Simulation summary

[PBEsol ΔSCF on r²SCAN geometries] β-silicon nitride, B_Si–Hf_Si complex, charge -1, atom: Hf with 5 N at 1.97 to 2.60 Å, part of the defect (remark: such values missed their lab check, which had only other elements; the frozen core may make Hf's shifts 10 to 20% too large): Hf 4f core-level shift with respect to Hf_Si in the 0 charge state = -0.56 eV
[rev-vdW-DF2] bare CoSi2(111), ending in a Si-Co-Si trilayer, ordered monolayer of the thiol C18H38S (R-SH → RS* + ½ H2, R = octadecyl), 4.1 molecules per nm², 2 per cell (remark: this kind of calculation missed its lab check; such changes were mostly too negative): work function change upon coating = -1.83 eV
[optB88-vdW//rev-vdW-DF2] C₆H₆* on TiSi₂(131) (C54 phase, Si/Ti termination, cell with a < b < c) (remark: the same calculation in rev-vdW-DF2 missed its lab check on binding energies): harmonic free energy of adsorption at 10 Pa and 200 °C = -0.14 eV, harmonic free energy of adsorption at 10 Pa and 300 °C = 0.11 eV, harmonic free energy of adsorption at 10 Pa and 400 °C = 0.37 eV
[r2SCAN] amorphous multicomponent oxide with In, Ga and Zn cations in a mole ratio of 4:1:1, O atom (of a hydroxyl; neighbours In at 2.20 Å (which has 6 O), In at 2.32 Å (6 O); H at 0.980 Å; 0.98 Å from the defect) at interstitial H (charge -1; as a hydroxyl; nearest metals In at 2.5 Å, In at 2.7 Å, In at 2.8 Å, In at 3.2 Å and In at 3.3 Å) (remark: not checked against measurements; a learned potential made the glass; metals trap two of the electrons, and in HSE06 such forms are almost never as stable as charge +1; includes a lasting rearrangement of the glass; without the cell's charged background, about 0.2 eV higher per unit of positive charge; with the core hole its sign may differ): initial-state chemical shift of the O 1s binding energy from its mean in the defect-free film = -0.12 eV, O 1s binding energy shift without final-state effects, relative to the same atom in the absence of the defect = 0.42 eV
[rev-vdW-DF2] the reaction Ru(dmpd)2(g) + 8 O3(g) → Ru(s) + 10 CO2(g) + 4 CO(g) + 11 H2(g), dmpd: 2,4-dimethylpentadienyl (remark: this method missed its lab check, putting depositions too far uphill): reaction energy (electronic) = -51.90 eV, reaction free energy ΔG(T = 200 °C, pi = 1 bar for each gas) = -63.94 eV, reaction free energy ΔG(T = 300 °C, pi = 1 bar for each gas) = -66.05 eV, reaction free energy ΔG(T = 400 °C, pi = 1 bar for each gas) = -68.17 eV
[r²SCAN+rVV10] a single Pd adatom at a B step (with a triangular microfacet) of Ti(0001) (remark: this method missed its lab check on barriers): barrier to adatom hopping along the ascending step edge, on the lower terrace side = 0.083 eV, E_hop for descent over the step (from the upper edge) = 1.235 eV, Eex for descent of the step (from the upper edge) = 0.328 eV
[PBEsol] amorphous InGaZnO4 with 6.9 OH per nm², band of the Zr-O stretch of O bonded to two Zn and Zr (one mode per cell) at the reacting site before the step O-ZrCl3* + H2O → O-ZrCl2(OH)* + HCl (earlier: ZrCl4 binds at O-H and loses Cl as HCl), 1.2 nm² cell (remark: not checked against measurements; one small patch, and a learned potential made the glass; other bonds also changed, which the equation doesn't show; rough, from few k-points): infrared band strength per cell, summed over the two in-plane axes = 37 km/mol
[HSE06 ΔSCF on r²SCAN+rVV10 geometries] OH-terminated α-cristobalite SiO₂(101) bearing 4.9 single Si–OH groups per square nanometer, surface O atom (bonded to Si, and to Si of the adsorbate; 0.1 Å above the adsorbate-free surface's top heavy atom) beside the adsorbed product of the step O-SiH(NMe2)2* + H2O2 → O-Si(NMe2)2(OH)* + H2O (earlier: SiH(NMe2)3 binds at O-H and loses NMe2 as HNMe2), coverage 0.61 per nm² (remark: its lab check passed, but had no case like this; the product may have lower forms): O 1s core ionization energy (relative to the vacuum level of the surface with no adsorbate, calibrated using one experimental peak) = 537.83 eV, ΔEB(O 1s) relative to the substrate line = -0.12 eV
[LDA] CdI₂-type ZnBr₂ layer stacked antiparallel on ZrSe₂ in the AbC AcB configuration, sites lettered from the bottom, anions in capitals, strained to a common lattice (remark: not checked against measurements): interlayer gap Δz between the interfacial atomic planes = 2.995 Å, Δφ (electrostatic potential in vacuum, above minus below) = 197.4 mV, interlayer shear mode frequency in the rigid-layer approximation = 16.5 cm⁻¹, interlayer breathing mode of rigid layers = 32.5 cm⁻¹
[rev-vdW-DF2 on r²SCAN+rVV10 geometries] In₂O₃ (amorphous), one H2 molecule, at one cell's bottleneck, in a ring of 3 In and 3 O atoms, centred 1.81 Å from the nearest atom of the undisturbed glass, closest contact H to O 1.71 Å (remark: not checked against measurements; a learned potential made the glass; for the intact gas, which may also react with the glass; the barrier is only a lower bound for its path): permeation energy barrier ΔE_perm (top of the easiest pathway through the glass, with the free gas as zero) = 2.43 eV, Ea for diffusion (highest transition state on the easiest route through the glass vs. the most stable site) = 1.82 eV
[LDA] antipolar orthorhombic (Pbca) ZrO2 with Ga on 6.25% of the cation sites and compensating vacancies on 1.56% of the O sites, clamped to the polar phase's (001) plane at -2% biaxial strain, in its own lowest orientation, one quasi-random Zr30Ga2O63 cell (remark: not checked against measurements): min(apc, bpc, cpc) = 4.907 Å, intermediate edge length of the pseudocubic cell = 5.093 Å, longest pseudocubic lattice parameter = 5.199 Å
[RPBE//rev-vdW-DF2] the reaction HfCpCl3(g) + SiHCl3(g) + 5 H2(g) → HfSi(s) + 5/2 C2H4(g) + 6 HCl(g) (remark: this method missed its lab check, putting depositions too far uphill): reaction energy (electronic) = 5.38 eV, reaction free energy ΔG(T = 200 °C, pi = 1 bar for each gas) = 4.33 eV, reaction free energy ΔG(T = 300 °C, pi = 1 bar for each gas) = 4.05 eV, reaction free energy ΔG(T = 400 °C, pi = 1 bar for each gas) = 3.78 eV